Calculated properties

Within r2SCAN+rVV10, the band of the symmetric Si-Cl stretch of Cl bonded to Si (one mode per cell) at the reacting site after the step SiH2Cl2(g) → SiHCl2* + H* (at two bonded surface atoms (bare Ge and bare Ge)) on Si(110) slab with H atoms on the remaining surface sites (1.3 nm² cell) (remark: not checked against measurements; this method's intensities are noisy on Si and Ge, and weak ones by twofold or more; the product may have lower forms) is found to have an infrared intensity (per cell, field normal to the surface) of 39 km/mol.

The band of the rock of NH2 bonded to Si (5 modes per cell) at the reacting site before the step N-H* + Hf(NMe2)4 → N-Hf(NMe2)3* + HNMe2 on (0001) face of beta-Si3N4 carrying 6.0 NH2 sites and 6.0 NH sites per nm² (1.5 nm² cell) was studied in DFT (PBEsol) (remark: not checked against measurements; rough, from few k-points), where its infrared intensity (per cell, summed over both in-plane directions) equals 550 km/mol.

The band of the O-H stretch of hydrogen-bonded OH bonded to Si (the lower in wavenumber of 2 such; one mode per cell) at the reacting site after the step O-H* + Hf(MeCp)2Me(OMe) → O-Hf(MeCp)2(OMe)* + CH4 on Q³ α-cristobalite SiO2(101) surface (4.9 SiOH nm⁻²) (1.6 nm² cell) was studied in r2SCAN+rVV10 (remark: not checked against measurements; the product may have lower forms), where its infrared intensity (per cell, field normal to the surface) equals 53 km/mol.

Within DFT (PBEsol), the band of the rock of CH3 bonded to C (the higher in wavenumber of 2 such; 3 modes per cell) at the reacting site after the step O-H* + Hf(MeCp)2Me(OMe) → O-Hf(MeCp)2(OMe)* + CH4 on hydroxylated α-Al2O3(0001) (15.3 bridging OH/nm²) (1.4 nm² cell) (remark: not checked against measurements; the product may have lower forms) is found to have an infrared intensity (per cell, field normal to the surface) of 18 km/mol.

Within r2SCAN+rVV10, the band of the O-H stretch of hydrogen-bonded OH bonded to two Hf (the lower in wavenumber of 2 such; one mode per cell) on amorphous HfO2 with 6.7 OH per nm² (1.2 nm² cell) (remark: not checked against measurements; one small patch, and a learned potential made the glass) is found to have an infrared intensity (per cell, field normal to the surface) of 260 km/mol.